Within r²SCAN+D3(BJ), a sheet of Ni2SnTe2 (two layers, turned 180°, Te over Ni) is found to have an electronic DOS in a window of about ±0.2 eV centered on the Fermi energy of 0.537 states/eV per atom and a binding energy per unit area between the two layers of 0.488 J m⁻².